DFT results

| compound | space group | case | method | remark | result |
|---|---|---|---|---|---|
| rhombohedral LaAlO3 | R-3c | Ni on Al's site, in its lowest form at each charge | DD-r²SCAN | rough, as the host's stress is far from linear; not checked against measurements | pressure dependence of the (+1/0) level above EV, d(ET − EV)/dP 20 meV/GPa; ∂(E_CBM − ε(+1/0))/∂P -28 meV/GPa |
| α-quartz SiO2 | - | pair made of a Mg-on-Si substitution and a Na interstitial defect, ground-state structure at each charge state q | r²SCAN | depends on the cell's size; not checked against measurements | pressure dependence of the (0/-1) level above EV, d(ET − EV)/dP -6 meV/GPa; ∂(E_CBM − ε(0/-1))/∂P 99 meV/GPa |